Calculated properties

## Ru(0001), with a full layer of H in fcc hollows, surface Ru atom (bonded to 4 H and 9 Ru; 0.1 Å above the adsorbate-free surface's top heavy atom) beside reacted Br2 (split into 2 × Br (on Ru)), coverage 0.99 per nm²
r²SCAN on r²SCAN+rVV10 geometries results
remark: other products may be lower
Bader charge of Ru (ground state): 0.19 e
Bader charge of Ru (with the core hole, counting its charge): -0.16 e

## clean RuAl(110), surface Ru atom (bonded to 6 Al and 4 Ru, and to N of the adsorbate; level with the adsorbate-free surface's top heavy atom; one of 2 alike) beside intact adsorbed NH, θ = 1.00 nm⁻²
r²SCAN on r²SCAN+rVV10 geometries results
Bader charge of Ru (ground state): -1.17 e
Bader charge of Ru (with the core hole, counting its charge): -1.14 e

## (101) surface of α-cristobalite SiO₂ with a single-silanol density of 4.9 nm⁻², Ru atom (in a molecule with no bond to the surface; bonded to 10 C) of intact adsorbed (2,4-dimethylpentadienyl)(ethylcyclopentadienyl)ruthenium, θ = 0.61 nm⁻²
r²SCAN on r²SCAN+rVV10 geometries results
Bader charge of Ru (ground state): 0.61 e
Bader charge of Ru (with the core hole, counting its charge): 0.34 e
adsorbate's gain of Bader electrons with the core hole (which overstates the charge transfer): 0.07